Simulation summary

Task: estimate the RPBE ΔSCF on r²SCAN+rVV10 geometries result for a C atom (in C4H4S; bonded to H, C and S, and to Mo of the surface) of reacted thiophene (rearranged) on pristine Mo(110) (adsorbed at a surface density of 0.89 × 10¹⁴ per cm²) (remark: not checked against measurements; other products may be lower).
Answer: core-level C 1s binding-energy shift (relative to C bonded to H, C and S in gaseous thiophene, after adding the adsorbate-free surface's work function) -2.17 eV

Q: What does r²SCAN-D4/SMD//B3LYP-D4 give for H₃PO₄ attack on an Al(OH)₂(H₂O)-NHAl(OH)₂(H₂O) cluster representing AlN with Al–N bond rupture in aqueous medium (3 additional explicit water molecules, 1 M etchant, pathway in which the metal first binds the incoming group) (remark: this method missed its lab check; the change with temperature is unreliable; the metal has fewer neighbors than in many solids, so may react far more easily than its film; the metal may hold too few waters; ωB97M-V's barriers on metals are below measured ones; forms with a further bridge, which can be much lower, were left out)?
A: The log10(k_Eyring/s⁻¹) per bond at 80 °C with 1 mol/L etchant is 5.5 and the log10(k_Eyring/s⁻¹) per bond at 160 °C with 1 mol/L etchant is 7.1.

Q: What does r²SCAN give for Naᵢ in cubic scandium oxide [Ia3̄] (remark: this charge state isn't settled)?
A: The sodium Bader net charge at a total defect charge of -1 is 0.82 e.

Task: estimate the PBEsol result for Sn replacing Al at the Σ5 (310) symmetric tilt boundary about [001] in the θ phase CuAl₂ (Γ = 1/0.91 atoms/nm²) (remark: not checked against measurements).
Answer: Rice-Wang change in work of separation per solute atom, solute at its most stable site on either fracture surface (negative if embrittling) -0.79 eV

Q: What does r²SCAN+rVV10//rev-vdW-DF2 give for the C₂H₆ adsorbate on Cu(111) (remark: the same calculation in rev-vdW-DF2 missed its lab check on binding energies)?
A: The adsorption free energy in the harmonic approximation at 200 °C and 10 Pa is 0.64 eV, the adsorption free energy in the harmonic approximation at 300 °C and 10 Pa is 0.82 eV and the adsorption free energy in the harmonic approximation at 400 °C and 10 Pa is 1.00 eV.

Task: estimate the optB88-vdW//rev-vdW-DF2 result for the reaction SiCl2CH3* → CH3* + SiCl2* on Co/Si-terminated CoSi(100) (remark: not checked against measurements).
Answer: Δ_rE for separately adsorbed species 0.55 eV

Q: What does PBEsol + Boltzmann transport with a constant relaxation time give for InNi₂Ti₂ [P4₂/mnm] (geometry optimized at the r²SCAN level) (remark: the same calculation in r2SCAN missed its lab check on Hall coefficients for a constant mean free path; so anisotropic that a polycrystal's value can lie far from the mean)?
A: The ordinary R_H (B ∥ a, B → 0, 295 K) is 3.91 ×10⁻¹⁰ m³/C, the low-field ordinary Hall coefficient R_H at 295 K for B ∥ c is 7.24 ×10⁻¹⁰ m³/C and the directionally averaged low-field Hall coefficient R_0 at T = 295 K is 5.02 ×10⁻¹⁰ m³/C.

Q: What does LAK on r²SCAN geometries give for an O atom (bonded to 3 In and 1 Zn; 3.55 Å from the defect) at an O vacancy (charge 0; the missing O was bonded to 1 In, 1 Ga and 1 Zn; nearest metals Zn at 1.6 Å, Ga at 1.9 Å, In at 1.9 Å, Ga at 2.6 Å and Ga at 3.0 Å) in amorphous-phase InGaZnO₄ (remark: such values missed their lab check; a learned potential made the glass; the sign means little, as η is near 1)?
A: The ¹⁷O C_Q is 2.02 MHz.

Task: estimate the r²SCAN result for wurtzite Al0.67Sc0.33N with Y on 16.7% of the cation sites ((0001) film at 0% biaxial strain, one quasi-random Al24Sc16Y8N48 cell) (remark: not checked against measurements).
Answer: longitudinal acoustic velocity along c (open circuit) 7.77 km s⁻¹

Task: estimate the r²SCAN+rVV10 result for the band of the symmetric N-H stretch of weakly hydrogen-bonded NH2 bonded to Al (4 modes per cell) at the reacting site before the step N-H* + Hf(NMe2)4 → N-Hf(NMe2)3* + HNMe2 on AlN(101̄0) with 1 ML NH₂ atop surface Al and 1 ML H atop surface N (one per site) (0.9 nm² surface cell).
Answer: min. harmonic freq. in the band 3446 cm-1 and highest harmonic frequency in the band 3457 cm-1

Q: What does PBE0-D3(BJ)/SMD//B3LYP-D4 with no outer waters and a literature proton hydration energy give for the [Co(C₃H₂O₄)(H₂O)₄]⁺(aq)/[Co(C₃H₂O₄)(H₂O)₄](aq) half-cell (ligand, in any protonation state: malonate) (remark: the same calculation in ωB97M-V/SMD missed its lab check; the method's mean absolute error on like measurements is 0.38 V)?
A: The standard electrode potential relative to the standard hydrogen electrode (SHE) is 1.83 V.

Task: estimate the PBE0-D3(BJ)//ωB97X-D3(BJ) result for the gas-phase dissociative electron attachment e⁻ + La(SMe)3 → La(SMe)2⁻ (rearranged) + SMe (remark: not checked against measurements).
Answer: thermodynamic threshold (T = 0 K) 2.96 eV

Q: What does r²SCAN on r²SCAN+rVV10 geometries give for a C atom (in C4H10AlO; bonded to H, O and 2 C) of reacted AlMe2(OiPr) (split into C4H10AlO (on O) and CH3 (on Si)) on amorphous SiO₂ bearing 4.1 OH groups per square nanometer (adsorbed at a surface density of 0.69 × 10¹⁴ per cm²) (remark: one small patch, and a learned potential made the glass; the surface is metastable, as it has a lower form; other products may be lower)?
A: The C Bader charge (ground state) is 0.55 e, the Bader atomic charge q(C) in the core-hole final state, hole charge counted is -0.57 e and the adsorbate Bader electron gain in the core-hole state (overstates charge transfer) is 0.10.

Task: estimate the ωB97M-V/SMD//B3LYP-D4 result for the first intermediate in Ge–Si bond rupture by aqueous OH⁻ attack on a GeH₂(OH)–SiH₃ cluster representing SiGe (3 further explicit waters, etchant at 1 mol/L, associative path; at this point: adduct).
Answer: WBI of the Ge–Si bond to the leaving group 0.96, IAO charge on the central Ge atom 0.65 e and IAO partial charge of the leaving silicon atom 0.37 e

Q: What does optB88-vdW//rev-vdW-DF2 give for the reaction CCHCHCHC* → CCHCHCC* + H* on Al/Ni-terminated NiAl(110) precovered with 8.5 O per nm² (0.94 nm² cell) (remark: the same calculation in rev-vdW-DF2 missed its lab check on clean surfaces' barriers; the surface itself rearranges; the layer rearranges into a higher form than its reference, and a lower one may exist)?
A: The E_TS(covered) − E_TS(clean), both relative to the gas phase is 0.80 eV.

Task: estimate the harmonic transition-state theory on optB88-vdW//rev-vdW-DF2 result for the reaction Al(Cp)* → Al* + (Cp)* on Al/Co-terminated CoAl(110) (remark: the same calculation in rev-vdW-DF2 missed its lab check on barriers).
Answer: log10(k_f/s⁻¹) at 200 °C 1.9, log10(k_f/s⁻¹) at 300 °C 3.7, log10(k_f/s⁻¹) at 400 °C 4.9, common logarithm of the rate constant of the back reaction in s⁻¹ per site, at 300 °C and unit coverages 9.2 and log10 of the reaction probability per incident gas molecule at 300 °C 0.0

Task: estimate the HSE06 result for B(Te) in alpha-germanium telluride.
Answer: r_min(B–Ge), charge state q = -3 2.24 Å and B off-site displacement, q = -3 0.18 Å

Task: estimate the PBEsol result for wurtzite Al₀.₇₅Sc₀.₂₅N alloyed with Ca and Zr at 2.08% and 2.08% of the cation sites, respectively (fully relaxed, single Al₃₄Sc₁₂ZrCaN₄₈ SQS, single domain) (remark: not checked against measurements).
Answer: elastic tensor component C11 298 GPa, elastic tensor component C12 143 GPa, elastic tensor component C13 127 GPa, elastic tensor component C33 217 GPa and elastic tensor component C44 94 GPa

Task: estimate the optB88-vdW//r²SCAN+rVV10 result for an inhibitor layer of methanesulfonic acid (bound by MeSO3H → CH3SO3* + ½ H2) on bare W(110) surface (surface cell area 1.48 nm²) (remark: r2SCAN+rVV10 missed its lab check on layers' densities and losses).
Answer: reaction energy per added molecule from 0 to 0.7 per nm² -2.52 eV, reaction energy per added molecule from 0.7 to 1.3 per nm² -2.53 eV, reaction energy per added molecule from 1.3 to 2 per nm² -2.43 eV, reaction energy per added molecule from 2 to 2.7 per nm² -2.53 eV, reaction energy per added molecule from 2.7 to 3.4 per nm² -2.73 eV and reaction energy per added molecule from 3.4 to 4 per nm² -2.65 eV

Q: What does DD-PBE0 give for one extra H2O molecule (intact or dissociated into two OH groups) in amorphous In-Ga-Zn-O (In:Ga:Zn = 4:1:1) (mean of void-adjacent sites) (remark: a learned potential made the glass; not checked against measurements, and a related check on crystals missed)?
A: The energy of the dissociated state (two OH groups) relative to the molecular state is -0.72 eV.

Q: What does r²SCAN+rVV10 give for the reaction O-H* + HfCl4 → O-HfCl3* + HCl (first ligand exchange) on amorphous Al2O3 with 7.2 OH per nm² (1.11 nm² cell) (remark: one patch of a glass that a learned potential made; other bonds change too)?
A: The Hf-O bond length of the newly formed bond in the product is 2.03 Å.

Task: estimate the HSE06 + Boltzmann transport with a constant relaxation time result for TiP (titanium phosphide) [P6₃/mmc] (geometry optimized at the r²SCAN level) (remark: the same calculation in r2SCAN missed its lab check on Hall coefficients for a constant mean free path; the mean Hall coefficient's sign depends on the scattering that is assumed).
Answer: ordinary R_H (B ∥ a, B → 0, 295 K) 3.07 ×10⁻¹⁰ m³/C, low-field ordinary Hall coefficient R_H at 295 K for B ∥ c -2.32 ×10⁻¹⁰ m³/C and directionally averaged low-field Hall coefficient R_0 at T = 295 K 1.28 ×10⁻¹⁰ m³/C

Q: What does rev-vdW-DF2 give for the reaction H2* → 2 H* on Ru(0001) precovered with 1.9 dmbd per nm² (1.59 nm² cell, dmbd: 2,3-dimethylbutadiene) (remark: this method missed its lab check on clean surfaces' barriers; the clean surface's cell may differ in width)?
A: The E_TS(covered) − E_TS(clean), both relative to the gas phase is 0.02 eV.

Q: What does B3LYP-D4/C-PCM give for the first intermediate in the aqueous cleavage of the Si-O bond of Si(OSiH3)(OH)2-OSiH3 (a cluster model of SiO2) by HF with HCl (3 further explicit waters, etchant at 1 mol/L, its parts already together, associative path; at this point: adduct)?
A: The distance between the central Si and the leaving O is 1.647 Å, the interatomic distance between Si and F in the new bond is 1.709 Å and the angle of the new bond relative to the bond to the leaving group is 94 deg.

Task: estimate the scalar-relativistic ωB97M-V result for an isolated pair of neutral Pd and Os atoms (lowest electronic state found, relative to the separate atoms) (remark: not checked against measurements; lacks spin-orbit coupling, which matters here).
Answer: V(r = 1.1 Å) 151.4 eV, V(r = 1.2 Å) 93.21 eV, V(r = 1.3 Å) 57.44 eV, V(r = 1.4 Å) 35.58 eV, V(r = 1.5 Å) 21.99 eV and V(r = 1.6 Å) 13.45 eV

Task: estimate the HSE06 (partly with r²SCAN force constants) + T-matrix and Boltzmann transport result for Te(As) in zinc blende gallium arsenide (+1 charge state, 1 × 10²⁰ defects per cm³, excluding phonon scattering by free carriers) (remark: the same calculation in r2SCAN missed its lab check on dopants that give free carriers; the defect's scattering is probably a little low).
Answer: 200 K lattice thermal conductivity 50.1 W/mK, 400 K lattice thermal conductivity 26.3 W/mK and 600 K lattice thermal conductivity 17.6 W/mK

Task: estimate the RPBE//rev-vdW-DF2 result for the reaction CO2* → CO* + O* on Ir(111) precovered with 9.7 O per nm² (1.03 nm² cell) (remark: the layer rearranges into a higher form than its reference, and a lower one may exist; the search may have missed a lower arrangement of the layer).
Answer: reverse barrier referenced to the products adsorbed separately 0.80 eV, transition-state level on the energy profile, with the gas-phase reactant as zero 2.57 eV and E_TS(covered) − E_TS(clean), both relative to the gas phase 1.47 eV

Q: What does r²SCAN on HSE06 geometries give for a V(N)-Hᵢ pair in Si₂N₂O (disilicon dinitride oxide) [Cmc2₁] (charge -1, spin 1/2, about C1 symmetry, nucleus: Si with 1 O at 1.65 Å, 2 N at 1.75 to 1.77 Å and 1 Si at 2.52 Å, 3.11 Å from the atom with the most spin) (remark: this charge is never the stable one; the isotropic part lacks core polarization)?
A: The ²⁹Si isotropic hyperfine coupling constant is -386 MHz and the anisotropic part b of the silicon-29 hyperfine interaction (where A∥ = a + 2b) is -18.7 MHz.

Q: What does r²SCAN give for Ptᵢ migration in TaC (tantalum carbide) [Fm3̄m]?
A: The Bader charge on Pt at the saddle point is -0.51 e, the μ(Pt) at the transition state is 0.0 Bohr magnetons, the saddle-point relaxation volume is 28.0 Å^3, the shortest Pt-C interatomic distance at the saddle point is 1.96 Å and the shortest Pt-Ta interatomic distance at the saddle point is 2.27 Å.

Task: estimate the r²SCAN + transition-state theory with r²SCAN vibrations result for ZrAl [Cmcm] (0.2 at.% excess Zr) (remark: this method missed its lab check on diffusion in compounds; a lower path may exist).
Answer: Arrhenius activation energy of the a-axis mass-transport diffusion coefficient of complete formula units (not a tracer coefficient) at 300 °C 3.78 eV, common logarithm of the a-axis net-transport diffusivity (not the tracer value) of whole formula units in cm²/s at 100 °C -51.6, common logarithm of the a-axis net-transport diffusivity (not the tracer value) of whole formula units in cm²/s at 300 °C -34.0, common logarithm of the a-axis net-transport diffusivity (not the tracer value) of whole formula units in cm²/s at 400 °C -29.0, D_0 for net transport of whole formula units (not tracer), ∥ a 0.2 cm²/s and a-axis formula-unit diffusion activation volume for net mass transport, not tracer diffusion 0.40 atomic volumes

Task: estimate the PBEsol result for interstitial O at the (114)[1-10] symmetric tilt grain boundary in C11b MoSi2 (one solute atom per 0.81 nm²) (remark: not checked against measurements; the fracture surfaces are metastable).
Answer: Rice-Wang change in work of separation per solute atom, solute at its most stable site on either fracture surface (negative if embrittling) -1.68 eV

Q: What does ωB97M-V//r²SCAN+rVV10 give for the etch step HBr(g) → Br (on 1 Hf) + H (on 1 O) (HBr splitting its H-Br bond, starting over Hf and O) on hydroxylated monoclinic-phase HfO₂(1̄11) with a terminal OH density of 2.3 nm⁻², a bridging OH density of 2.3 nm⁻² and 2.3 H₂O per nm² (1.31 nm² supercell) (remark: not checked against measurements)?
A: The energy of reaction, separated reactants to product is -1.63 eV and the E_product − E_reactants for the same dissociation (reactants separated, product the lowest in energy found and possibly bonded otherwise than written) is -1.64 eV.